Crystal; Symmetry; System; experiment; Theory; Remark; Calculated electronic band gap [eV]
(0001) Pd2Se3 surface; No. 167; 8.2 Å film; -; hybrid DFT (HSE06); -; 0.00
(100) Ti2WB2 surface; No. 127; 9.0 Å film; -; r2SCAN+D3(BJ)-ATM; -; 0.00
IrIn2; -; (110) slab, about 9 Å thick, with Sn for the outermost In; -; hybrid DFT (HSE06); -; 0.00
(100) V9Ir surface; No. 12; 18.0 Å film; -; DFT-PBEsol; -; 0.00
Zr3N4; R-3m; -; "Zr3N4 (cubic Th3P4 type, I-43d): band gap 1.6 eV (direct; spectroscopy combined with theory, soft X-ray spectroscopy)"; HISS; -; 2.41
CuIn2Se3Cl; No. 8; -; -; TM; -; 0.37
(010) Pb2Cd2S3Te surface; No. 8; 10.2 Å film; -; HSEsol+SOC; doubtful: the cells may differ in a second way, such as a distortion that only some of them made, so their differences needn't come from the stated change; 1.42
NbTeSeI2; No. 12; 2D form, 2 layers; -; rev-vdW-DF2; -; 0.66
ZrRhAs; F-43m; (110) surface, 4.3 Å film; -; DFT-PBEsol; -; 0.26
Ti2VSn2S10; C2/m; -; -; HSEsol; -; 0.64
(101) Zr4NiGa surface; No. 124; 8.2 Å film; -; DFT (LDA); -; 0.00
In3Ga3N3PAs2; No. 1; -; -; hybrid DFT (HSE06); -; 0.00